Calculated properties

Calculations on cubic Cd<sub>4</sub>Se<sub>3</sub>O (space group P-43m) with PBEsol+D3 yield a CdSe–CdO mixing energy (F-43m endmembers as reference) of 53.49 meV/atom.